Q: What does DFT-r2SCAN give for TiFeSi (Pnma)?
A: The average formation energy E<sub>f</sub> for a vacancy set is 2.45 eV.

Q: What does DFT-r2SCAN give for Pd<sub>25</sub>Ge<sub>9</sub> (P-3)?
A: The average formation energy E<sub>f</sub> for a vacancy set is 0.13 eV.

Task: estimate the DFT-r2SCAN result for B2 RuGa (Pm-3m).
Answer: average formation energy E<sub>f</sub> for a vacancy set 0.91 eV

Task: estimate the DFT-r2SCAN result for HfSi<sub>2</sub> (Fddd).
Answer: average formation energy E<sub>f</sub> for a vacancy set 2.57 eV

Q: What does DFT-r2SCAN give for SrIr2Al9 (I41/amd)?
A: The average formation energy E<sub>f</sub> for a vacancy set is 0.73 eV.

Q: What does DFT-r2SCAN give for W<sub>5</sub>Ge<sub>3</sub> (I4/mcm)?
A: The average formation energy E<sub>f</sub> for a vacancy set is -0.11 eV.

Task: estimate the DFT-r2SCAN result for Pd<sub>5</sub>Al<sub>6</sub> (P-3m1).
Answer: average formation energy E<sub>f</sub> for a vacancy set 0.71 eV

Q: What does DFT-r2SCAN give for ThAl<sub>3</sub> (P6<sub>3</sub>/mmc)?
A: The average formation energy E<sub>f</sub> for a vacancy set is 1.38 eV.

Task: estimate the DFT-PBEsol result for Zr3Ge2 (P4/mbm).
Answer: average formation energy E<sub>f</sub> for a vacancy set 2.49 eV

Q: What does DFT-r2SCAN give for NbPd<sub>2</sub> (Immm)?
A: The average formation energy E<sub>f</sub> for a vacancy set is 2.02 eV.

Q: What does DFT-r2SCAN give for Li<sub>6</sub>Ni<sub>7</sub> (R-3m)?
A: The average formation energy E<sub>f</sub> for a vacancy set is 1.12 eV.

Task: estimate the DFT-r2SCAN result for tetragonal YSi<sub>2</sub>.
Answer: average formation energy E<sub>f</sub> for a vacancy set 0.09 eV

Q: What does DFT-r2SCAN give for FeIr<sub>7</sub> (P4/mmm)?
A: The average formation energy E<sub>f</sub> for a vacancy set is 1.53 eV.

Q: What does DFT-r2SCAN give for LaCo2Ge2 (I4/mmm)?
A: The average formation energy E<sub>f</sub> for a vacancy set is 1.93 eV.

Task: estimate the DFT-r2SCAN result for TbFeAl (Amm2).
Answer: average formation energy E<sub>f</sub> for a vacancy set 1.86 eV

Q: What does DFT-r2SCAN give for HfZr3 (P63/mmc)?
A: The average formation energy E<sub>f</sub> for a vacancy set is 2.20 eV.

Q: What does DFT-r2SCAN give for FeCo<sub>5</sub> (Cmmm)?
A: The average formation energy E<sub>f</sub> for a vacancy set is 1.86 eV.

Task: estimate the DFT-r2SCAN result for Ta (Im-3m).
Answer: average formation energy E<sub>f</sub> for a vacancy set 3.12 eV

Task: estimate the DFT-r2SCAN result for FePt<sub>2</sub> (I4/mmm).
Answer: average formation energy E<sub>f</sub> for a vacancy set 1.47 eV

Q: What does DFT-r2SCAN give for TaPd<sub>2</sub> (Immm)?
A: The average formation energy E<sub>f</sub> for a vacancy set is 2.08 eV.

Q: What does r2SCAN+rVV10 give for Ho<sub>3</sub>Zr<sub>2</sub>Sb<sub>3</sub> (P6<sub>3</sub>/mcm)?
A: The average formation energy E<sub>f</sub> for a vacancy set is 2.24 eV.

Q: What does DFT-r2SCAN give for Fe<sub>5</sub>Ge<sub>2</sub> (R-3m)?
A: The average formation energy E<sub>f</sub> for a vacancy set is -0.59 eV.

Task: estimate the DFT-PBEsol result for Co<sub>4</sub>Ni<sub>3</sub> (P6<sub>3</sub>/m).
Answer: average formation energy E<sub>f</sub> for a vacancy set 1.91 eV

Task: estimate the DFT-r2SCAN result for Y4IrCu3 (Pmm2).
Answer: average formation energy E<sub>f</sub> for a vacancy set 1.51 eV